First-principles data

PBEsol at r2SCAN's lattice gives the P_In-Mg_In complex in zincblende InP (q = -1, point group C1) (remark: further local modes may be missing) a mean distance from P to 3 P neighbours (for the defect's P, 64-site cell, one k-point) of 2.265 Å and a mean distance from Mg to 3 P neighbours (for the defect's Mg, 64-site cell, one k-point) of 2.534 Å.